| crystal | space group | case | theory | remark | γ_surf [J m⁻²] |
|---|---|---|---|---|---|
| (010)-oriented Zn2Fr2Te3 surface | C2/m | film thickness 6.7 Å | HSE06 hybrid DFT | doubtful: the cell's symmetry or starting geometry may have kept it from a lower structure | 0.14 |
| (100)-oriented AgAuZr2 surface | I4/mmm | film thickness 10.6 Å | GGA-PBEsol | - | 1.63 |
| (110)-oriented Cs5H4Br surface | C2/m | film thickness 13.0 Å | HSE06 hybrid DFT | - | 0.18 |
| Ru2CoNi2Al5 | P4mm | (110) surface, 6.2 Å film | HSE06 hybrid DFT | doubtful: it includes the strain energy of another functional's geometry | 2.22 |
| (100)-oriented W3VN4 surface | Imm2 | film thickness 7.1 Å | r2SCAN meta-GGA | - | 2.31 |
| HfNbMnCo | F-43m | (110) surface, 6.5 Å film | optB88-vdW | doubtful: it includes the strain energy of another functional's geometry | 2.54 |
| (10-10)-oriented PdCoRh2Sc4 surface | R-3m | film thickness 3.9 Å | r2SCAN meta-GGA | - | 1.76 |
| (110)-oriented MnRbFrF6 surface | F-43m | film thickness 6.3 Å | HSE06 hybrid DFT | - | 0.11 |
| (100)-oriented Al2Ga3P3Sb2 surface | Imm2 | film thickness 6.1 Å | HSE06 hybrid DFT | - | 0.74 |
| Ti6C5O | C2/m | (010) surface, 4.5 Å film | r2SCAN meta-GGA | - | 4.27 |
| (100)-oriented PtNb4 surface | Fmmm | film thickness 5.2 Å | SevenNet-l3i5 (machine-learned potential) | - | 1.92 |
| (010)-oriented Mo3W2Ta3 surface | Immm | film thickness 9.0 Å | EAM (force field) | - | 2.24 |